compound	symmetry	case	theory	remark	result
Bi3SbTe6	No. 6	(001)-plane biaxial strain: -1.5%	PBEsol+D3(BJ)	doubtful: it includes the strain energy of another functional's geometry	ΔE vs. the undeformed cell -1.950 meV per atom
KMgSb	P4/nmm	-1.5% biaxial strain in the (110) plane	LDA	-	effective mass of electrons 0.27 m₀
Cd6SSe5	No. 8	-	PBE	-	mean atomic volume 28.9 A^3/atom
Sc3P2	P4/m	-1.5% biaxial strain in the (001) plane, other dimensions held	PBE	-	mean density of states in a window of roughly ±0.4 eV centred on EF 0.828 states/eV per atom; ΔE vs. the undeformed cell 6.744 meV per atom; mean biaxial stress (tension positive) -3.741 GPa